{"formula": "Sr2MgAu2", "sg": "C2/m, monoclinic", "xc": "DFT-r2SCAN", "DOS at EF with SOC [per eV per atom]": 0.50}
{"formula": "Hf5Co4Ru", "sg": "P4/mmm, tetragonal", "xc": "DFT-r2SCAN", "DOS at EF with SOC [per eV per atom]": 0.38, "spin-orbit-corrected cohesive energy E_coh [eV atom⁻¹]": 5.98}
{"formula": "Fe2Sb3", "sg": "R-3c, rhombohedral", "xc": "DFT-r2SCAN", "DOS at EF with SOC [per eV per atom]": 0.53}
{"formula": "Sr4Au3Zn", "sg": "Pmm2", "xc": "DFT-r2SCAN", "DOS at EF with SOC [per eV per atom]": 0.59}
{"formula": "Y3CoPt", "sg": "P21/c, monoclinic", "xc": "DFT-r2SCAN", "DOS at EF with SOC [per eV per atom]": 0.76, "spin-orbit-corrected cohesive energy E_coh [eV atom⁻¹]": 4.93}
{"formula": "CuAgAuZn", "sg": "I-4m2, tetragonal", "xc": "DFT-r2SCAN", "DOS at EF with SOC [per eV per atom]": 0.27}
{"formula": "BaZnInSn2", "sg": "I-4m2, tetragonal", "xc": "DFT-r2SCAN", "DOS at EF with SOC [per eV per atom]": 0.24}
{"formula": "Ba8Pt3Cu", "sg": "R-3m, rhombohedral", "xc": "r2SCAN+rVV10", "DOS at EF with SOC [per eV per atom]": 0.67}
{"formula": "Sr3PdPt6B2", "sg": "R-3m", "xc": "DFT-r2SCAN", "DOS at EF with SOC [per eV per atom]": 0.19}
{"formula": "ScAuGa", "sg": "Pnma", "xc": "DFT-r2SCAN", "DOS at EF with SOC [per eV per atom]": 0.38}
{"formula": "TaFe3", "sg": "R3m, rhombohedral", "xc": "DFT-r2SCAN", "DOS at EF with SOC [per eV per atom]": 0.74, "spin-orbit-corrected cohesive energy E_coh [eV atom⁻¹]": 5.40}
{"formula": "WPd7", "sg": "I4/mmm", "xc": "DFT-r2SCAN", "DOS at EF with SOC [per eV per atom]": 0.66}
{"formula": "Y4NiTe3", "sg": "Cmmm, orthorhombic", "xc": "r2SCAN+rVV10", "DOS at EF with SOC [per eV per atom]": 0.47}
{"formula": "HfZr2CoCu2Al3", "sg": "Amm2", "xc": "DFT-r2SCAN", "DOS at EF with SOC [per eV per atom]": 0.69, "spin-orbit-corrected cohesive energy E_coh [eV atom⁻¹]": 4.99}
{"formula": "AgPtAuO4", "sg": "Imma, orthorhombic", "xc": "DFT-r2SCAN", "DOS at EF with SOC [per eV per atom]": 0.25}
{"formula": "V4C2SbAs", "sg": "P-6m2, hexagonal", "xc": "DFT-r2SCAN", "DOS at EF with SOC [per eV per atom]": 0.40}